According to r2SCAN+rVV10, CdSiSb$_{2}$ in I$\bar{4}$2d, tetragonal has a mass per unit volume of 5.33 g/cm3, an energy above the lowest-energy combination of other phases of 79 meV atom⁻¹ and a cohesive energy of the solid of 2.90 eV per atom.
According to DFT-r2SCAN, rutile TaO2 in P42/mnm has a mass per unit volume of 10.06 g/cm3, an energy above the lowest-energy combination of other phases of 82 meV atom⁻¹, a cohesive energy of the solid of 7.32 eV per atom and a DOS(E$_{F}$) of 0.37 per eV per atom. When TaO2 (P42/mnm) is measured, the density is 10 g/cm³ (tetragonal, 298 K).
According to DFT-r2SCAN, rock-salt ScBi in Fm-3m (no spin) has a mass per unit volume of 7.77 g/cm3, a cohesive energy of the solid of 4.00 eV per atom and a DOS(E$_{F}$) of 0.154 per eV per atom.
According to r2SCAN+rVV10, Ta$_{2}$W$_{2}$O$_{11}$ in R$\bar{3}$m, rhombohedral has a mass per unit volume of 6.53 g/cm3, an energy above the lowest-energy combination of other phases of 60 meV atom⁻¹ and a cohesive energy of the solid of 6.93 eV per atom.
At the r2SCAN+rVV10 level, Ag$_{8}$Sn$_{3}$WTe$_{4}$S$_{8}$ in Cm, monoclinic shows a mass per unit volume of 5.90 g/cm3, an energy above the lowest-energy combination of other phases of 159 meV atom⁻¹ and a cohesive energy of the solid of 3.47 eV per atom.
According to r2SCANh, BaGaN in Cmcm has a mass per unit volume of 5.40 g/cm3 and an energy above the lowest-energy combination of other phases of 61 meV atom⁻¹.
At the r2SCAN+rVV10 level, NiV$_{2}$Se$_{4}$ in P$\bar{3}$m1, trigonal shows a mass per unit volume of 6.33 g/cm3, an energy above the lowest-energy combination of other phases of 170 meV atom⁻¹, a cohesive energy of the solid of 4.31 eV per atom and a DOS(E$_{F}$) of 0.51 per eV per atom.
According to DFT-r2SCAN, Fe$_{3}$Ni$_{4}$Ga in P4/mmm, tetragonal has a mass per unit volume of 8.58 g/cm3, an energy above the lowest-energy combination of other phases of 25 meV atom⁻¹, a cohesive energy of the solid of 4.59 eV per atom and a DOS(E$_{F}$) of 0.53 per eV per atom.
According to DFT-r2SCAN, Ca$_{2}$RhZn$_{3}$ in R$\bar{3}$m, rhombohedral has a mass per unit volume of 5.65 g/cm3, an energy above the lowest-energy combination of other phases of 25 meV atom⁻¹, a cohesive energy of the solid of 2.75 eV per atom and a DOS(E$_{F}$) of 0.56 per eV per atom.
According to r2SCAN+rVV10, HgSnSe in Cmme has a mass per unit volume of 8.30 g/cm3, an energy above the lowest-energy combination of other phases of 43 meV atom⁻¹, a cohesive energy of the solid of 2.58 eV per atom and a DOS(E$_{F}$) of 0.13 per eV per atom.
At the DFT-r2SCAN level, Ta$_{2}$FeAl$_{3}$ in P6$_{3}$/mmc, hexagonal shows a mass per unit volume of 9.29 g/cm3, an energy above the lowest-energy combination of other phases of -40 meV atom⁻¹, a cohesive energy of the solid of 5.60 eV per atom and a DOS(E$_{F}$) of 0.36 per eV per atom.
According to r2SCAN+rVV10, Cs$_{2}$TaI$_{6}$ in Fm$\bar{3}$m, cubic has a mass per unit volume of 5.31 g/cm3, an energy above the lowest-energy combination of other phases of -18 meV atom⁻¹ and a cohesive energy of the solid of 3.20 eV per atom.
According to r2SCAN+U, CaFe$_{2}$O$_{4}$ in Cmcm, orthorhombic has a mass per unit volume of 4.78 g/cm3 and an energy above the lowest-energy combination of other phases of 21 meV atom⁻¹. Experimentally, CaFe2O4 (Pnma) has a density of 4.68 g/cm³.
At the DFT-r2SCAN level, Co$_{8}$Ni$_{23}$In in P4/mmm, tetragonal shows a mass per unit volume of 9.17 g/cm3, an energy above the lowest-energy combination of other phases of 65 meV atom⁻¹, a cohesive energy of the solid of 4.56 eV per atom and a DOS(E$_{F}$) of 1.20 per eV per atom.
According to DFT-r2SCAN, La$_{2}$Pt$_{6}$Al in R$\bar{3}$m, rhombohedral has a mass per unit volume of 14.27 g/cm3, an energy above the lowest-energy combination of other phases of 91 meV atom⁻¹, a cohesive energy of the solid of 6.09 eV per atom and a DOS(E$_{F}$) of 0.45 per eV per atom.
At the rev-vdW-DF2 level, Nb$_{3}$MoSe$_{8}$ in Pm, monoclinic shows a mass per unit volume of 6.52 g/cm3, an energy above the lowest-energy combination of other phases of 9 meV atom⁻¹ and a DOS(E$_{F}$) of 0.75 per eV per atom.
At the DFT-r2SCAN level, CdZnS$_{2}$ in I$\bar{4}$2d, tetragonal shows a mass per unit volume of 4.51 g/cm3, an energy above the lowest-energy combination of other phases of 8 meV atom⁻¹ and a cohesive energy of the solid of 3.00 eV per atom.
According to r2SCAN+rVV10, Sc2SbSe in Pmmn has a mass per unit volume of 5.22 g/cm3, an energy above the lowest-energy combination of other phases of 34 meV atom⁻¹, a cohesive energy of the solid of 4.96 eV per atom and a DOS(E$_{F}$) of 0.43 per eV per atom.
At the r2SCAN+rVV10 level, BiB3O6 in C2 shows a mass per unit volume of 5.18 g/cm3, an energy above the lowest-energy combination of other phases of 37 meV atom⁻¹ and a cohesive energy of the solid of 6.19 eV per atom. Experiment gives BiB3O6 (C2) a density of 4.896 g/cm³.
At the DFT-r2SCAN level, AuCd-type NbPt shows a mass per unit volume of 14.68 g/cm3, an energy above the lowest-energy combination of other phases of 18 meV atom⁻¹, a cohesive energy of the solid of 6.75 eV per atom and a DOS(E$_{F}$) of 0.54 per eV per atom.
At the DFT-r2SCAN level, LiYW$_{2}$O$_{8}$ in P2/c, monoclinic shows a mass per unit volume of 6.73 g/cm3, an energy above the lowest-energy combination of other phases of -13 meV atom⁻¹ and a cohesive energy of the solid of 6.45 eV per atom. Experiment gives LiYW2O8 (P2/c) a density of 6.73 g/cm³ (wolframite type, single crystal).
According to DFT-r2SCAN, Al$_{5}$Ge in Cmmm, orthorhombic has a mass per unit volume of 3.54 g/cm3, an energy above the lowest-energy combination of other phases of 105 meV atom⁻¹, a cohesive energy of the solid of 3.54 eV per atom and a DOS(E$_{F}$) of 0.37 per eV per atom.
At the r2SCAN+rVV10 level, antifluorite Li$_{2}$Te in Fm$\bar{3}$m, cubic (without spin polarization) shows a mass per unit volume of 3.45 g/cm3 and a cohesive energy of the solid of 3.09 eV per atom. Measurements on Li2Te (Fm-3m) find a cohesive energy of 2.97 eV per atom (heats of formation). Measurements on Li2Te (fluorite, Fm-3m) find a density of 3.39 g/cm³ (X-ray).
At the DFT-r2SCAN level, alpha-GaN shows a mass per unit volume of 6.11 g/cm3 and a cohesive energy of the solid of 4.47 eV per atom. In the lab, GaN (P63mc) shows a density of 6.1 g/cm³ (hexagonal, 293 K) and a cohesive energy of 4.48 eV per atom (wurtzite).
At the r2SCAN+rVV10 level, YCu$_{2}$Te$_{3}$ in C2/m, monoclinic shows a mass per unit volume of 6.16 g/cm3, an energy above the lowest-energy combination of other phases of 58 meV atom⁻¹, a cohesive energy of the solid of 4.02 eV per atom and a DOS(E$_{F}$) of 0.43 per eV per atom.
At the r2SCAN+rVV10 level, DyHI$_{2}$ in P6$_{3}$/mmc, hexagonal shows a mass per unit volume of 6.54 g/cm3 and an energy above the lowest-energy combination of other phases of -65 meV atom⁻¹.
According to DFT-r2SCAN, V$_{2}$Au$_{4}$C in P$\bar{3}$m1, trigonal (without spin polarization) has a mass per unit volume of 14.59 g/cm3, a cohesive energy of the solid of 4.65 eV per atom and a DOS(E$_{F}$) of 0.445 per eV per atom.
At the DFT-r2SCAN level, Tl$_{3}$SbO$_{7}$ in Cmcm, orthorhombic shows a mass per unit volume of 9.63 g/cm3, an energy above the lowest-energy combination of other phases of 5 meV atom⁻¹ and a cohesive energy of the solid of 3.64 eV per atom.
At the DFT-r2SCAN level, Ni$_{7}$VS$_{16}$ in R$\bar{3}$, rhombohedral shows a mass per unit volume of 4.34 g/cm3, an energy above the lowest-energy combination of other phases of 10 meV atom⁻¹ and a cohesive energy of the solid of 4.02 eV per atom.
According to r2SCAN+rVV10, Ba$_{2}$P$_{2}$S$_{5}$ in Pca2$_{1}$, orthorhombic has a mass per unit volume of 3.55 g/cm3, an energy above the lowest-energy combination of other phases of 86 meV atom⁻¹ and a cohesive energy of the solid of 4.35 eV per atom.
At the DFT-r2SCAN level, LaSbTe in P4/nmm shows a mass per unit volume of 6.81 g/cm3, an energy above the lowest-energy combination of other phases of 8 meV atom⁻¹, a cohesive energy of the solid of 4.39 eV per atom and a DOS(E$_{F}$) of 0.22 per eV per atom.
According to DFT-r2SCAN, Ba$_{3}$FeN$_{3}$ in P6$_{3}$/m, hexagonal has a mass per unit volume of 5.36 g/cm3 and an energy above the lowest-energy combination of other phases of -55 meV atom⁻¹.